At the r2SCAN+rVV10 level, PbThF8 (I-4) shows a net magnetic moment of 0.00 μB per atom.
According to r2SCAN, LaHoAl4 (F-43m) (remark: 4f moments left out) has a net magnetic moment of 0.00 μB per atom.
At the r2SCAN level, Ca2SmRu2 (C2/m) (remark: 4f moments left out) shows a net magnetic moment of 0.00 μB per atom.
At the r2SCAN level, LaYNi4 (P4/nmm) shows a net magnetic moment of 0.00 μB per atom.
At the r2SCAN level, monoclinic thulium(III) carbodiimide (remark: 4f moments left out) shows a net magnetic moment of 0.00 μB per atom.
At the r2SCAN level, Pt2Mo-type MoNi2 (Immm) shows a net magnetic moment of 0.00 μB per atom.
At the r2SCAN+rVV10 level, Ba3PN (P21/c) shows a net magnetic moment of 0.00 μB per atom.
At the r2SCAN+rVV10 level, Cs3LuAs2 (Ibam) shows a net magnetic moment of 0.00 μB per atom.
At the r2SCAN+rVV10 level, ThTe2 (thorium ditelluride) (P63/m) shows a net magnetic moment of 0.00 μB per atom.
At the r2SCAN level, KB4CN3 (Cmcm) shows a net magnetic moment of 0.00 μB per atom.
At the r2SCAN level, InCl (indium monochloride) (Cm) shows a net magnetic moment of 0.00 μB per atom.
According to r2SCAN, YNi (Pm-3m) has a net magnetic moment of 0.00 μB per atom.
At the r2SCAN level, MgMo2B2 (P4/mbm) shows a net magnetic moment of 0.00 μB per atom.
According to r2SCAN, AlHF2 (P1) has a net magnetic moment of 0.00 μB per atom.
According to r2SCAN, Ni2NbSn (Fm-3m) has a net magnetic moment of 0.00 μB per atom.
According to r2SCAN+rVV10, ScGaS3 (P-3m1) has a net magnetic moment of 0.00 μB per atom.
At the r2SCAN+rVV10 level, Zn2GaSe3Br (Pm) shows a net magnetic moment of 0.00 μB per atom.
According to r2SCAN, NaBaSc(BO3)2 (R-3) has a net magnetic moment of 0.00 μB per atom.
At the PBE level, γ-iron disilicide shows a net magnetic moment of 0.07 μB per atom.
At the r2SCAN level, Ni2Be4C (I4/mmm) shows a net magnetic moment of 0.00 μB per atom.
According to PBE, C15 LaRu2 (Fd-3m) has a net magnetic moment of 0.00 μB per atom.
At the r2SCAN level, Zr8N5 (P-4m2) shows a net magnetic moment of 0.00 μB per atom.
At the r2SCAN+U level, rutile-type iron dioxide shows a net magnetic moment of 0.00 μB per atom.
According to r2SCAN+D4, 2M-tungsten(IV) sulfide has a net magnetic moment of 0.00 μB per atom.
According to r2SCAN+rVV10, CuSbI (R-3m) has a net magnetic moment of 0.00 μB per atom.
According to r2SCAN, KLaZrO4 (P-421m) has a net magnetic moment of 0.00 μB per atom.
At the r2SCAN level, ScMg2Al20 (Amm2) shows a net magnetic moment of 0.00 μB per atom.
According to r2SCAN, YPdCu4 (F-43m) has a net magnetic moment of 0.00 μB per atom.
At the BEEF-vdW level, Re3Pd2 (P-3m1) shows a net magnetic moment of 0.00 μB per atom.
According to PBEsol, RbAcMo2O8 (I-4) has a net magnetic moment of 0.00 μB per atom.
According to r2SCAN+rVV10, Cs2Ru3Rh3P5 (Imm2) has a net magnetic moment of 0.00 μB per atom.
According to r2SCAN+U, BaMnO3 (barium manganese trioxide) (P4mm) has a net magnetic moment of 0.60 μB per atom.